monoclinic ordered BiSbSe1.5Te1.5 (C2/m) by MACE-MPA-0 (machine-learned potential) (remark: without LO-TO splitting) → highest zone-center phonon 177 cm-1